formula  space group  method  remark  result  measured
Ca2Ag3Ge  Fmmm  r²SCAN  -  wavelength (dip in reflectance) 520 nm; reflectance (dip in reflectance) 55 %  -
Y$_{12}$Fe$_{6}$In  Im$\bar{3}$  r²SCAN  -  mean Bader charge (Y) 1.17 e; mean Bader charge (Fe) -1.80 e; mean Bader charge (In) -2.52 e  -
La$_{2}$Ni$_{3}$CuP$_{4}$  P$\bar{4}$m2  r²SCAN  -  states at the Fermi level 0.31 per eV per atom  -
Sc$_{5}$AsS$_{5}$  C2/m  r²SCAN  -  band centre from the Fermi level (filled shells, S 3p) -4.56 eV  -
C$_{2}$H$_{9}$GeNO  Pnma  r2SCAN+rVV10  -  quadrupole coupling size (O) 13.0 MHz; highest NQR line (O) 3.61 MHz  -
Y4Ru3Pd  P4/mmm  r²SCAN  -  states at the Fermi level 0.49 per eV per atom  -
V$_{2}$RhIr$_{3}$  Cmmm  r²SCAN  -  magnetic moment 0.14 μB per atom  -
CsCuICl$_{6}$  P1  r2SCAN+rVV10  -  site moments (Cu) 0.55 μB  -
Pt$_{2}$AgIn$_{2}$  P4/mbm  r²SCAN  -  reflectance (450 nm) 57 %; reflectance (550 nm) 62 %; reflectance (633 nm) 66 %; reflectance (650 nm) 66 %  -
C$_{8}$H$_{6}$Br$_{2}$HgN$_{4}$  P2$_{1}$/c  r2SCAN+rVV10  -  mean Bader basin volume (Hg) 21.9 Å³; mean Bader basin volume (C) 9.5 Å³; mean Bader basin volume (N) 15.5 Å³; mean Bader basin volume (H) 6.0 Å³; mean Bader basin volume (Br) 35.4 Å³  -
Cu$_{2}$ZrSeS$_{2}$  C2/m  r2SCAN shifted to the HSE06 gap  -  refractive index at 589 nm (along b) 3.26; refractive index at 589 nm (at 20° from a) 3.26; refractive index at 589 nm (at 28° from c) 3.83  -
BaCu$_{3}$V$_{2}$O$_{8}$(OH)$_{2}$  P$\bar{1}$  r2SCAN+U  -  energy above hull 0.0 meV/atom; density 4.67 g/cm³  BaCu3V2O8(OH)2 (vesignieite): density 4.682 g/cm³ (single crystal, calculated specific gravity, X-ray cell)
FeV2O6  P42nm  r2SCAN+U  -  mean Bader charge (Fe) 1.97 e; mean Bader charge (V) 2.33 e; mean Bader charge (O) -1.10 e  -
SrCu$_{2}$GaF$_{8}$  P$\bar{1}$  r²SCAN  metallic, and in good metals electrons carry most of the heat  bulk over shear modulus 2.63; longitudinal sound speed 3.93 km/s; transverse sound speed 1.97 km/s; mean sound speed 2.21 km/s; Debye temperature 278 K; minimum lattice thermal conductivity 0.78 W/(m K)  -
SrCaSi2P4  I-4  r2SCAN shifted to the HSE06 gap  -  refractive index at long wavelengths 2.90; electronic permittivity 8.41; refractive index at 589 nm 3.22; birefringence at long wavelengths 0.216; birefringence at 589 nm 0.245; onset of direct absorption at 1 per μm 2.79 eV  -
Rb3LaY2S6  C2/m  r2SCAN + spin-orbit coupling  -  valence split off energy 0.11 eV; valence spin splitting 0.00 meV; valence spin splitting coefficient α 0.00 eV Å; conduction spin splitting 0.00 meV; conduction spin splitting coefficient α 0.00 eV Å  -